mBEEF gives Mg substituting for Co in TiCoSi [P-62m] (1 in 9) a near-Fermi-level density of states (DOS, window half-width ≈ 0.4 eV) of 0.625 states/eV per atom.
DFT-PBEsol predicts that the (100) intermetallic ZrRh2 surface [Pnma, No. 62] (11.1-Å-thick slab) has a near-Fermi-level density of states (DOS, window half-width ≈ 0.2 eV) of 0.846 states/eV per atom.
r²SCAN+SOC predicts that the (001) surface of Ta3Al2C [P4132] (7.0 Å film) has a work function of 4.05 eV.
HISS predicts that the (100) intermetallic Fe4Ni5 surface [I4/mmm, No. 139] (11.3-Å-thick slab) (remark: doubtful) has a work function of 3.71 eV.
HSE06+D3(BJ) predicts that a 2D form of ZrBrCl [R3m, No. 160] (2L) has a calculated smallest direct gap of 1.777 eV and a direction-averaged hole mass mh (harmonic mean) of 0.406 m0.
v2-sregTM gives the (100) face of calcium manganese iridium germanide CaMnIrGe2 [I-4m2, No. 119] (8.0-Å-thick slab) a total magnetic moment per atom of 0.66 μ_B/atom.
DFT-r2SCAN predicts that the Mn_Sb defect in famatinite-type Cu3SbSe4 (1-in-4 replacement) has a near-Fermi-level density of states (DOS, window half-width ≈ 0.4 eV) of 0.435 states/eV per atom, a DOS spin polarization near EF of 9.90 %, a cell spin magnetic moment of 3.291 μB and a maximum site-projected spin moment of 4.067 μB.
DFT-PBEsol gives the iridium gallium oxide IrGa2O6 [Pnnm, No. 58] a wavenumber of the lowest-lying optical phonon at the Brillouin zone centre (negative if imaginary) of 97.10 cm-1.
HSEsol gives a sheet of CrPd2O6 an ionisation energy of 9.06 eV.
SevenNet-l3i5 (machine-learned potential) gives LuOF [R-3m] a cell volume per atom of 12.4 Å³ per atom.
MACE-MPA-0 (machine-learned potential) gives ScRu3Sn2 [P-3m1] (remark: without LO-TO splitting) a highest phonon wavenumber at q = 0 (without LO–TO splitting) of 242 cm-1.
DFT-PBEsol predicts that Ti substituting for Bi in Bi2Al4O9 [Pbam] (1 in 4) has a cell spin magnetic moment of 1 μB and a maximum site-projected spin moment of 0.567 μB.